| compound | symmetry | case | method | remark | result |
|---|---|---|---|---|---|
| In3Ga2As2Sb3 | R3m | - | PET-OMat-S (machine-learned potential) | without LO-TO splitting | highest-frequency Γ mode without LO–TO splitting 230 cm-1 |
| MnAl | P4/mmm | (101) surface, 8.5 Å film | DFT-PBEsol | - | average nearest-neighbor distance 2.564 Å; distance between the top and bottom atomic planes of the slab 6.652 Å; minimum interatomic distance 2.552 Å |